Calculated properties

Calculations on NaLiNiO2 (P3m1) with r2SCAN yield a density of states within about 0.4 eV of the Fermi level of 0.255 states/eV per atom, a spin polarisation near the Fermi level of -99.80 % and a largest spin moment on one atom of 1.546 μB.
With r2SCAN, we obtain for a neutral indium monovacancy (V_In) (site 3 of 5) in tetragonal Sr₂In₇Ge (P4̄m2, no. 115) (calculated in a cell of 30 atoms) a density of states within about 0.4 eV of the Fermi level of 0.365 states/eV per atom.
With r2SCAN, we obtain for silver incorporated on the cobalt sublattice (Ag_Co) in cubic Co₂FeAl (Fm3̄m, no. 225) (1 out of 16) a density of states within about 0.4 eV of the Fermi level of 0.256 states/eV per atom, a spin polarisation near the Fermi level of 33.30 %, a net spin moment of the cell of 42 μB and a largest spin moment on one atom of 3.019 μB.
Calculations on arsenic incorporated on the tin sublattice (As_Sn) in rhombohedral ScSnO₂ (R3̄m, no. 166) (1 out of 7) with HSE06 yield a density of states within about 0.4 eV of the Fermi level of 0.118 states/eV per atom.